First-principles data

1. V_O+H complex in a-SnZnO with Sn:Zn = 1:1, q = -1, H–Zn = 1.73 Å, H–Sn = 1.87 Å, nearest O at 2.57 Å from H: DFT (r2SCAN) (remark: a learned potential made the glass; this method's wavenumbers just missed their lab check) maximum harmonic vibrational wavenumber of H 1534 1/cm, Bader charge of H -0.47 e